DFT results

[Boltzmann transport at a constant relaxation time (r2SCAN's bands fitted to HSE06's, with spin-orbit coupling)] germanium telluride (P63mc): doping-optimized n-type power factor at 300 K for a 10 fs scattering time = 11.6 μW/(cm K²), (S²σ)_max for electron doping along the highest-PF axis (CRTA, τ = 10 fs, T = 300 K) = 13.9 μW/(cm K²), undoped Seebeck coefficient at 300 K = -75 μV K⁻¹, electron conductivity effective mass m*c (n = 10²⁰ cm⁻³, T = 300 K) = 0.25 m_e, constant-relaxation-time thermoelectric power for 10²⁰ electrons/cm³ at 300 K = -96 μV K⁻¹, inertial (conductivity) effective mass at 300 K with 10²⁰ holes/cm³ = 0.29 m_e